First-principles data

Crystal & Symmetry & Method & Remark & Formation energy referenced to the I-42d phases of GeS2 and SnS2 [meV/atom] \\
\hline
SnGeS4 & #82 & HSEsol & doubtful: it includes the strain energy of another functional's geometry & -4.376 \\